Simulation summary

| compound | symmetry | method | remark | energy of mixing ΔE_mix (reference states: CaTiSeO6 and CaSiSeO6, both in space group P312) [meV/atom] |
|---|---|---|---|---|
| monoclinic Ca2TiSiSe2O12 | #5 | MS1 | doubtful: it includes the strain energy of another functional's geometry | 5.894 |